DFT results

When orthorhombic Se8TaW3 (Imm2, No. 44) is calculated with vdW-DF2, the density of states within about 0.4 eV of the Fermi energy is 0.298 states/eV per atom. When Li replacing Ru (Li_Ru) in CsCl-type RuSi (1 out of 16) is calculated with BEEF-vdW, the density of states within about 0.4 eV of the Fermi energy is 0.209 states/eV per atom. We ran r2SCAN on SnSi4Ge5 (R3m) and found that its density of states within about 0.4 eV of the Fermi energy is 0.056 states/eV per atom. We ran PBEsol on a neutral Mo vacancy (site 5 of 8) in Mo8P5 (Pm) (26-atom cell) and found that its density of states within about 0.4 eV of the Fermi energy is 0.589 states/eV per atom.